At the HSE06 level, a Si vacancy near the interface of nitrided SiO2 on Si0.75Ge0.25(110) strained to Si (2.7 Å deep in Si$_{0.75}$Ge$_{0.25}$ from interface 1, site coordinated by 2 Ge and 2 Si) (remark: one site in one model; shallow levels aren't counted; a nearby site is lower; a lower state of another sort isn't counted; the defect moves or rebonds away from this site; includes a wider rearrangement of the stack; its rebonding leaves an atom further out short of a bond) shows a charge state with minimum formation energy at the Si$_{0.75}$Ge$_{0.25}$ VBM of 1 e and a q(E$_{F}$ = E$_{CBM}$), Si$_{0.75}$Ge$_{0.25}$ of -1 e.